DFT-HSE06 gives Cu4CdSi2S7 in C2 a theoretical density of 4.097 g/cm3, a mean distance to the closest neighbouring atom of 2.210 angstrom, an a-axis length of 11.63 angstrom, a lattice parameter b of 5.439 angstrom, a unit-cell edge length c of 8.422 angstrom and a β angle of the conventional unit cell of 100.0 deg.

r2SCAN+rVV10 gives In3NbP2Cl2 in Fmm2 a theoretical density of 4.835 g/cm3, a mean distance to the closest neighbouring atom of 2.542 angstrom, an a-axis length of 11.22 angstrom, a lattice parameter b of 11.22 angstrom, a unit-cell edge length c of 6.225 angstrom and a d_avg (In site to first-shell neighbours) of 2.928 angstrom.

DFT-r2SCAN gives CoNiRhSe4 in Cm (remark: doubtful: the cells may be in different spin or electronic states, so their differences needn't come from the stated change) a theoretical density of 7.467 g/cm3, a mean distance to the closest neighbouring atom of 2.406 angstrom and a mean Ni-site bond distance (CN = 9) of 2.706 angstrom.

DFT-HSE06 predicts that Si4AsN3O2 in Cc (P1 order with 31% unlike pairs) has a theoretical density of 3.264 g/cm3, a mean distance to the closest neighbouring atom of 1.731 angstrom, an a-axis length of 11.83 angstrom, a lattice parameter b of 9.091 angstrom, a unit-cell edge length c of 5.590 angstrom and a β angle of the conventional unit cell of 117.8 deg.

DFT-HSE06 gives Na2TlPO4 in I-42m a theoretical density of 4.855 g/cm3, a mean distance to the closest neighbouring atom of 1.905 angstrom, an a-axis length of 5.617 angstrom, a unit-cell edge length c of 7.486 angstrom and a d_avg (O site to first-shell neighbours) of 1.546 angstrom.

DFT-r2SCAN predicts that K2CuAuF6 in I4/mmm has a theoretical density of 4.940 g/cm3, a mean distance to the closest neighbouring atom of 2.180 angstrom, an a-axis length of 5.843 angstrom, a unit-cell edge length c of 8.915 angstrom and a d_avg (F site to first-shell neighbours) of 2.031 angstrom.

DFT-r2SCAN gives Sr3Mn2O5 in Cmmm a theoretical density of 5.349 g/cm3, a mean distance to the closest neighbouring atom of 2.136 angstrom, an a-axis length of 3.956 angstrom, a lattice parameter b of 20.75 angstrom, a unit-cell edge length c of 3.425 angstrom and a mean Mn-site bond distance (CN = 4) of 1.968 angstrom.

DFT-PBEsol predicts that InBi2 in P6/mmm has a theoretical density of 9.870 g/cm3, a mean distance to the closest neighbouring atom of 3.256 angstrom, an a-axis length of 5.605 angstrom, a unit-cell edge length c of 3.294 angstrom and a mean In-site bond distance (CN = 14) of 3.583 angstrom.

DFT-r2SCAN gives Y4AuAsSe2 in Imma a theoretical density of 6.569 g/cm3, a mean distance to the closest neighbouring atom of 2.896 angstrom, an a-axis length of 8.253 angstrom, a lattice parameter b of 11.65 angstrom and a unit-cell edge length c of 8.258 angstrom.

r2SCAN+rVV10 predicts that ZnSnSeTe in Amm2 has a theoretical density of 6.063 g/cm3, a mean distance to the closest neighbouring atom of 2.719 angstrom, an a-axis length of 4.244 angstrom, a lattice parameter b of 4.045 angstrom, a unit-cell edge length c of 12.47 angstrom and a mean Zn-site bond distance (CN = 5) of 2.915 angstrom.

r2SCAN+rVV10 predicts that Mo3MnSe8 in R-3m has a theoretical density of 6.377 g/cm3, a mean distance to the closest neighbouring atom of 2.527 angstrom, an a-axis length of 6.821 angstrom, a unit-cell edge length c of 18.89 angstrom and a mean Mo-site bond distance (CN = 6) of 2.550 angstrom.

DFT-r2SCAN gives Sn in C2/m a theoretical density of 5.207 g/cm3, a mean distance to the closest neighbouring atom of 2.824 angstrom, an a-axis length of 12.90 angstrom, a lattice parameter b of 4.646 angstrom, a unit-cell edge length c of 7.895 angstrom and a β angle of the conventional unit cell of 106.3 deg. In the lab, Sn (white tin, I41/amd) shows a density of 7.29 g/cm³ (288 K).

DFT-r2SCAN predicts that Ag2SnGeSi2P6 in P1 (P1 order with 43% unlike pairs) has a theoretical density of 4.279 g/cm3, a mean distance to the closest neighbouring atom of 2.304 angstrom, an a-axis length of 6.817 angstrom, a lattice parameter b of 8.650 angstrom and a unit-cell edge length c of 8.659 angstrom.

DFT-r2SCAN gives Mn5Ge3 in I4/mcm a theoretical density of 7.255 g/cm3, a mean distance to the closest neighbouring atom of 2.512 angstrom, an a-axis length of 9.476 angstrom, a unit-cell edge length c of 5.022 angstrom and a d_avg (Mn site to first-shell neighbours) of 2.732 angstrom.

DFT-r2SCAN gives ordered Mn2Ga0.5In0.5 in Cmmm a theoretical density of 8.816 g/cm3, a mean distance to the closest neighbouring atom of 2.441 angstrom, an a-axis length of 3.881 angstrom, a unit-cell edge length c of 3.878 angstrom and a mean In-site bond distance (CN = 14) of 2.790 angstrom.

DFT-r2SCAN predicts that CuRh2Se4 in Fd-3m (-2.25% biaxial strain in the (100) plane) has a theoretical density of 7.236 g/cm3, a mean distance to the closest neighbouring atom of 2.399 angstrom, a shortest center-to-vertex distance in the Rh coordination polyhedron of 2.467 angstrom, a longest Rh bond length in the first coordination shell of 2.482 angstrom and a strain along the (100) plane normal of 2.726 %.

DFT-r2SCAN predicts that Cd6STeSe4 in C2/m has a theoretical density of 6.784 g/cm3, a mean distance to the closest neighbouring atom of 2.780 angstrom, an a-axis length of 7.017 angstrom, a lattice parameter b of 12.15 angstrom, a unit-cell edge length c of 6.997 angstrom and a β angle of the conventional unit cell of 109.3 deg.

DFT-PBEsol predicts that Ru3Co4Ga in P4/mmm has a theoretical density of 10.78 g/cm3, a mean distance to the closest neighbouring atom of 2.524 angstrom, an a-axis length of 3.602 angstrom, a unit-cell edge length c of 7.230 angstrom and a mean Ru-site bond distance (CN = 8) of 2.533 angstrom.

DFT-r2SCAN gives RhCo6Pd in P-6m2 a theoretical density of 9.926 g/cm3, a mean distance to the closest neighbouring atom of 2.478 angstrom, an a-axis length of 5.161 angstrom, a unit-cell edge length c of 4.083 angstrom and a mean Pd-site bond distance (CN = 12) of 2.578 angstrom.

DFT-r2SCAN gives Ca2CoPt3 in R-3m (remark: not the ground state) a theoretical density of 11.14 g/cm3, a mean distance to the closest neighbouring atom of 2.743 angstrom, an a-axis length of 5.490 angstrom, a unit-cell edge length c of 12.41 angstrom and a mean Co-site bond distance (CN = 6) of 2.605 angstrom.

DFT-PBEsol predicts that Cd2Hg2SSe3 in P3m1 has a theoretical density of 6.692 g/cm3, a mean distance to the closest neighbouring atom of 2.608 angstrom, an a-axis length of 4.281 angstrom, a unit-cell edge length c of 13.99 angstrom and a mean Hg-site bond distance (CN = 4) of 2.634 angstrom.

DFT-r2SCAN predicts that ScRhGeAl4 in P4/mmm has a theoretical density of 4.641 g/cm3, a mean distance to the closest neighbouring atom of 2.607 angstrom, an a-axis length of 4.194 angstrom, a unit-cell edge length c of 6.681 angstrom and a mean Ge-site bond distance (CN = 12) of 2.918 angstrom.

DFT-PBEsol predicts that Cu5In2Sn2 in P-3m1 (at 0.5 GPa) has a theoretical density of 7.863 g/cm3, a mean distance to the closest neighbouring atom of 2.486 angstrom and a mean Cu-site bond distance (CN = 6) of 2.584 angstrom.

r2SCAN+D3(BJ) gives C17H15NS4 in P1 a theoretical density of 1.469 g/cm3, a mean distance to the closest neighbouring atom of 1.191 angstrom, an a-axis length of 7.045 angstrom, a lattice parameter b of 7.971 angstrom, a unit-cell edge length c of 8.074 angstrom and a d_avg (S site to first-shell neighbours) of 1.582 angstrom.